Computed values

According to PBEsol+D3, orthorhombic AlBi₄GaIn₄P₂ (C222) (remark: doubtful: it includes the strain energy of another functional's geometry) has a formation energy per atom of 0.0 eV atom⁻¹.
At the vdW-DF-C09 level, hexagonal InLa₆Pb₂ (P-62m) (remark: doubtful: it includes the strain energy of another functional's geometry) shows a formation energy per atom of -0.4 eV atom⁻¹.
At the WC level, triclinic AlGaP₂Se₄Te₄ (P1) (remark: doubtful: it relaxed to a cell whose proportions differ from the given one's by over 8%) shows a formation energy per atom of -0.1 eV atom⁻¹.
According to PBEsol, rhombohedral HfN₂Zn (R-3m) has a formation energy per atom of -1.0 eV atom⁻¹.
According to r2SCAN, monoclinic Mo₃Ta₅ (C2/m) has a formation energy per atom of -0.2 eV atom⁻¹.
According to r2SCAN, tetragonal AuCIrY₂ (P4/mmm) has a formation energy per atom of -0.8 eV atom⁻¹.
At the PBEsol level, monoclinic Cd₆S₅Te (C2) shows a formation energy per atom of -0.6 eV atom⁻¹.
At the PET-OMat-S (machine-learned potential) level, hexagonal CSnY₂ (P6₃/mmc) shows a formation energy per atom of -0.6 eV atom⁻¹.
According to PET-MAD-S 1.6 (machine-learned potential), Cs2CdGeTe4 (I-42m) has a formation energy per atom of -0.8 eV atom⁻¹.
According to r2SCAN, monoclinic Li₃O₄Os (C2/m) (remark: not the ground state) has a formation energy per atom of -1.8 eV atom⁻¹.
According to r2SCAN, ScIn2Ga3N6 (P3m1) has a formation energy per atom of -0.6 eV atom⁻¹.
According to PBEsol, monoclinic Ca₂CuGe₂ (C2/m) has a formation energy per atom of -0.6 eV atom⁻¹.
According to HSE06, monoclinic Al₂GaP₂Sb (Cm) has a formation energy per atom of -0.5 eV atom⁻¹.
According to PET-OMat-S (machine-learned potential), monoclinic AsBa₂HgSb (P2₁/m) has a formation energy per atom of -0.8 eV atom⁻¹.
According to HSE06, SrNi2Ga2 (Fddd) (remark: doubtful: it includes the strain energy of another functional's geometry) has a formation energy per atom of -0.4 eV atom⁻¹.
According to HSE06, monoclinic Ge₃Si₂Sn₃ (Cm) (remark: doubtful: it includes the strain energy of another functional's geometry) has a formation energy per atom of 0.1 eV atom⁻¹.